Calculated properties

At the DFT-r2SCAN level, germanium incorporated on the indium sublattice (Ge_In) (9-fold site) in In5PtY3 [P31m] (1 out of 15) shows a lattice constant a of 7.458 Å, a lattice constant c of 4.428 Å, a mean distance from the doped site to its 9 nearest neighbours of 3.043 Å and a change in volume per atom of -1.407 %.
At the DFT-r2SCAN level, the (010) surface of BaAu2SnS4 [I222] (11.5 Å film) shows an ionization energy of 6.11 eV.
According to DFT-PBEsol, A15 PdV3 has a bulk modulus of 216 GPa.
At the DFT-PBEsol level, aluminum incorporated on the zinc sublattice (Al_Zn) in ZnCu3 [P63/mmc] (1 out of 6) shows a substitution energy of -0.52 eV.
According to mBJ, silicon incorporated on the thallium sublattice (Si_Tl) in TlNaCs2F6 [Fm-3m] (1 out of 4) (remark: doubtful) has a net spin moment of the cell of 1 μB.
At the DFT-r2SCAN level, the (001) surface of Rh8Nb [I4/mmm] (3.8 Å thick) shows a work function of 4.93 eV.
According to SevenNet-l3i5 (machine-learned potential), BiPtAs [P213] has a Poisson's ratio (Hill average) of 0.393, a longitudinal speed of sound in a polycrystal of 3.245 km/s, a transverse speed of sound in a polycrystal of 1.365 km/s and an elastic Debye temperature of 163.1 K.
According to G0W0+BSE, KHS [Pmc21] has a binding energy of the lowest direct exciton of 1.453 eV, an energy of the lowest bright exciton of 4.631 eV, an onset of strong absorption (10 per μm) of 4.476 eV, a reflectance at 589 nm of 5.235 % and a refractive index at 589 nm of 1.593.
At the PET-OMat-S+D3(BJ) (machine-learned potential) level, Sn substituting for Sb (next to 6 Se) in ScSbSe2Te [P1] (1 in 6) shows a substitution energy of -0.39 eV.
At the DFT-r2SCAN level, magnesium incorporated on the gallium sublattice (Mg_Ga) (site 1 of 4) in Ga4PSb3 [R3m] (1 out of 16) shows a lattice constant a of 4.218 Å, a lattice constant c of 41.78 Å, a mean distance from the doped site to its 4 nearest neighbours of 2.651 Å and a change in volume per atom of 0.691 %.
According to LDA+U, CrGe2F6 [P-1] has a largest spin moment on one atom of 3.122 μB.
According to DFT-HSE06, the (10-10) surface of BaPt3 [R-3m] (3.9 Å film) has a work function of 2.94 eV.
According to DFT (LDA), bromine incorporated on the selenium sublattice (Br_Se) (site 2 of 3) in In2SeS [P3m1] (1 out of 9) (remark: doubtful: it includes the strain energy of another functional's geometry) has a substitution energy of 0.52 eV.
At the DFT-r2SCAN level, Zn4Cd6Sr [P-6m2] shows a calculated band gap of 0.00 eV.
According to SOGGA, zinc incorporated on the germanium sublattice (Zn_Ge) in Fe2YbGe2 [I4/mmm] (1 out of 10) has a substitution energy of 1.31 eV.
At the DFT-HSE06 level, CoFe2Mn2 [Fmmm] shows a density of states within about 0.2 eV of the Fermi level of 0.365 states/eV per atom, a spin polarisation near the Fermi level of -46.14 % and a largest spin moment on one atom of 3.587 μB.